Calculations on Sn₂HgO₂Cl₂ (C2/m) with RPA@r2SCAN yield an energy of formation of -1.0 eV/atom.
With RPA@r2SCAN, we obtain for PdAuZn (I4mm) an energy of formation of -0.4 eV/atom.
With PET-OMAD-S (machine-learned potential), we obtain for PbSn₂Se₂Te (P3m1) an energy of formation of -0.4 eV/atom.
Calculations on Ir3ZnGa2 (P4/mmm) with MACE-MPA-0 (machine-learned potential) yield an energy of formation of -0.4 eV/atom.
Calculations on Ta₃Ru₄Al (Cmmm) with r2SCAN yield an energy of formation of -0.6 eV/atom.
With r2SCAN, we obtain for HfAuZnIn (F4̄3m) an energy of formation of -0.2 eV/atom.
Calculations on Pd₂AuIn₃ (P3̄m1) with rev-vdW-DF2 yield an energy of formation of -0.3 eV/atom.
In experiments on BaCl2 (α, Pnma), the formation enthalpy is -858.6 kJ/mol, or -2.966 eV/atom (298.15 K, solution calorimetry). With r2SCAN, we obtain for cubic BaCl₂ (Fm3̄m) an energy of formation of -2.9 eV/atom.
Calculations on HfPd₅Al (P4/mmm) with r2SCAN yield an energy of formation of -0.8 eV/atom.
With r2SCAN, we obtain for SnPb₅Si₂ (Amm2) an energy of formation of 0.3 eV/atom.
With PET-MAD-S 1.6 (machine-learned potential), we obtain for Ta₃MoW₄ (Cmmm) an energy of formation of -0.1 eV/atom.
With RPA@r2SCAN, we obtain for Ta₂WB₆ (R3̄m) an energy of formation of -0.5 eV/atom.